Simulation summary

[ωB97X-D3(BJ)] gaseous Si3Cl8⁺, doublet, cation of: octachlorotrisilane: minimum Hirshfeld spin population on any Si atom = 0.16, highest Si Hirshfeld spin population = 0.24